rhombohedral Ti2CN (11-20) in R-3m, #166, 4.5-Å-thick slab | DFT-LDA | average nearest-neighbor distance 2.052 Å | film thickness (nucleus to nucleus) 3.097 Å | minimum interatomic distance 2.014 Å